We ran r²SCAN+rVV10 on NaLuTe2 (No. 164) and found that its hole mass (in the ab plane) is 0.33 m_e and its hole mass (along c) is 3.5 m_e.
When La6As2Te3S (C2/m) is calculated with r²SCAN+rVV10, the states at the Fermi level is 0.39 per eV per atom.